formula & system & functional & remark & distance from the Ag atom to its nearest neighbour, Sb (charge +1) [Å] & displacement of the Ag atom from the lattice site (charge +1) [Å] \\
\hline
zinc-blende AlSb & point defect Ag_Al & HSE06 & this charge state isn't settled & 2.68 & 0.01 \\